Calculated properties

| Crystal | Space group | Theory | Remark | Result |
|---|---|---|---|---|
| YCoNi3Sn | P2/m | r²SCAN | doubtful: a missing or small moment may come from starting with too little spin, or none | density of states within about 0.4 eV of the Fermi level 0.882 states/eV per atom; highest zone-centre vibration of the computed cell 313.6 cm⁻¹; energy of mixing from YNi4Sn and YCo4Sn in the Cmmm structure 57.41 meV/atom |
| ordered ScZn0.25Cd0.75Sn | No. 44 | HSEsol | doubtful: it relaxed to a cell whose proportions differ from the given one's by over 8% | density of states within about 0.4 eV of the Fermi level 0.323 states/eV per atom; energy of mixing from ScZnSn and ScCdSn in the P63/mmc structure 5.012 meV/atom |
| Cd2RuZn3 | R-3m | r²SCAN | - | density of states within about 0.4 eV of the Fermi level 0.364 states/eV per atom; highest zone-centre vibration of the computed cell 292.8 cm⁻¹ |
| LuSc3In4 | No. 139 | optPBE-vdW | - | density of states within about 0.4 eV of the Fermi level 0.865 states/eV per atom; energy of mixing from ScIn and LuIn in the P4/mmm structure 7.040 meV/atom |